## C54 TiSi<sub>2</sub> (011) twin boundary with Mg substituting for Si, 0.88 solute atoms per nm², with a the shortest axis and c the longest
r2SCAN results
remark: not checked against measurements; the solute's site lies off the boundary plane
ΔE<sub>seg</sub>, most stable site, referenced to the like site in bulk TiSi<sub>2</sub> (negative for binding): 0.02 eV